Calculated properties

Formula; Symmetry; System; Method; Remark; Result
PbCd₂Se₃; P3m1; -; PBEsol; -; enthalpy of formation -0.45 eV atom⁻¹
ψ-Au₃In₂; -; -; LDA; -; volume per atom 20.2 A^3/atom
B19 MoPt; -; -; RPA@r2SCAN; -; enthalpy of formation -0.39 eV atom⁻¹
TaRu₅Al₄; P4/mmm; -; PET-OMAD-S (machine-learned potential); -; volume per atom 13.7 A^3/atom
Sn₂Ge₅S₇; R3̄m; -; PET-OMAD-S (machine-learned potential); -; "G_Hill 33.17 GPa; Young's modulus (Voigt–Reuss–Hill average) 85.49 GPa; single-crystal elastic constant C11 108.1 GPa; single-crystal elastic constant C12 32.95 GPa; single-crystal elastic constant C13 57.53 GPa; single-crystal elastic constant C33 96.65 GPa"
MnAgIn₂Te₄; I4̄2m; +3% biaxial strain in the (001) plane; PBEsol; -; "lattice parameter a 6.681 Å; unit-cell parameter c 11.93 Å; density ρ 5.630 g cm⁻³; average nearest-neighbor distance 2.722 Å; shortest bond length from In to its first coordination sphere 2.884 Å; longest center-to-vertex distance in the In coordination polyhedron 2.884 Å"
HfNb₂Mo; Immm; -; WC; -; calculated bandgap energy 0.00 eV
Mn3FeCo2; P4/mmm; -; PBEsol; -; enthalpy of formation 0.04 eV atom⁻¹
Co₃Ga₂Al₂; R3̄m; -; LDA; -; DOS within ~0.2 eV of EF 0.698 states/eV per atom
ordered Hf₀.₅Zr₀.₅Ni₂; F4̄3m; -; SevenNet-l3i5 (machine-learned potential); without LO-TO splitting; highest-frequency Γ mode without LO–TO splitting 325 1/cm
Pd₂Se₃; Cmcm; -; rev-vdW-DF2; -; volume per atom 22.7 A^3/atom
MnFe₃CoNi₃; Imm2; -; PBEsol; -; net spin moment 1.43 μ_B/atom